DFT results

* Cu6SnWS8 [F-43m], Cu vacancy, in the growth that favours it most: r2SCAN with HSE06 band edges (remark: further charges may be stable) defect formation energy with E_F halfway between the VBM and CBM 0.44 eV
* Sr2ZnBiP [P21/m], (100) surface, ending in P over Sr, from the bulk band edges: r2SCAN+rVV10 electron affinity 2.7 eV
* ZnSiAsP [I212121], (110) surface plane, top layer ZnSiAs2, then ZnSiP2, from the bulk band edges: DFT-HSE06 electron affinity 3.8 eV
* Bi6TeO12 [R-3], (21-34) surface plane, top layer 2 O, then 2 O and Bi6TeO4: DFT-r2SCAN occupied surface-state level above the bulk VBM 0.42 eV, surface LUMO depth below the bulk conduction band minimum 0.24 eV, isotropic part of the surface stress tensor (positive for tension) 0.8 N/m